Calculated properties

Q: What does r2SCAN give for CaIn$_2$TiO$_6$ (space group R3) (remark: signs depend on the cell's orientation)?
A: The piezoelectric modulus d$_{11}$ is -5.0 pC/N, the piezoelectric modulus d$_{14}$ is 8.5 pC/N, the piezoelectric modulus d$_{15}$ is -5.9 pC/N, the piezoelectric modulus d$_{22}$ is -1.9 pC/N, the piezoelectric modulus d$_{31}$ is 0.1 pC/N and the piezoelectric modulus d$_{33}$ is -2.5 pC/N.

Q: What does r2SCAN give for Zr$_3$O$_3$N$_2$ (space group Cmc2$_1$) (remark: signs depend on the cell's orientation)?
A: The piezoelectric modulus d$_{15}$ is 3.2 pC/N, the piezoelectric modulus d$_{24}$ is 0.9 pC/N, the piezoelectric modulus d$_{31}$ is 1.1 pC/N, the piezoelectric modulus d$_{32}$ is -0.5 pC/N and the piezoelectric modulus d$_{33}$ is 1.9 pC/N.

Q: What does r2SCAN give for LGS (space group P3) (remark: signs depend on the cell's orientation)?
A: The piezoelectric modulus d$_{11}$ is -3.4 pC/N, the piezoelectric modulus d$_{14}$ is 4.1 pC/N, the piezoelectric modulus d$_{15}$ is 9.5 pC/N, the piezoelectric modulus d$_{22}$ is 11.0 pC/N, the piezoelectric modulus d$_{31}$ is 16.6 pC/N and the piezoelectric modulus d$_{33}$ is 7.4 pC/N.

Task: estimate the r2SCAN result for KBPO$_4$F (space group Cc) (remark: signs depend on the cell's orientation).
Answer: piezoelectric modulus d$_{31}$ -0.6 pC/N, piezoelectric modulus d$_{32}$ 0.4 pC/N, piezoelectric modulus d$_{33}$ -3.0 pC/N and piezoelectric modulus d$_{35}$ -1.4 pC/N

Q: What does r2SCAN+U and HSE06 give for Co$_2$FeGeO$_6$ (space group R3) (remark: signs depend on the cell's orientation)?
A: The piezoelectric modulus d$_{11}$ is 0.2 pC/N, the piezoelectric modulus d$_{14}$ is -0.4 pC/N, the piezoelectric modulus d$_{15}$ is 8.2 pC/N, the piezoelectric modulus d$_{22}$ is 2.3 pC/N, the piezoelectric modulus d$_{31}$ is 0.0 pC/N and the piezoelectric modulus d$_{33}$ is 0.8 pC/N.

Q: What does r2SCAN give for Ag2HgSiSe2S2 (space group C2) (remark: signs depend on the cell's orientation)?
A: The piezoelectric modulus d$_{34}$ is 22.3 pC/N and the piezoelectric modulus d$_{36}$ is -27.4 pC/N.

Q: What does r2SCAN+rVV10 and r2SCAN give for AgIn$_3$Se$_5$ (space group P1) (remark: signs depend on the cell's orientation)?
A: The piezoelectric modulus d$_{31}$ is -0.2 pC/N, the piezoelectric modulus d$_{32}$ is 0.5 pC/N, the piezoelectric modulus d$_{33}$ is 1.4 pC/N, the piezoelectric modulus d$_{34}$ is -0.7 pC/N, the piezoelectric modulus d$_{35}$ is -8.2 pC/N and the piezoelectric modulus d$_{36}$ is -4.8 pC/N.

Q: What does r2SCAN give for Ag$_2$GeS$_3$ (space group Cmc2$_1$) (remark: signs depend on the cell's orientation)?
A: The piezoelectric modulus d$_{15}$ is -13.8 pC/N, the piezoelectric modulus d$_{24}$ is -14.1 pC/N, the piezoelectric modulus d$_{31}$ is -3.7 pC/N, the piezoelectric modulus d$_{32}$ is -2.5 pC/N and the piezoelectric modulus d$_{33}$ is 3.9 pC/N.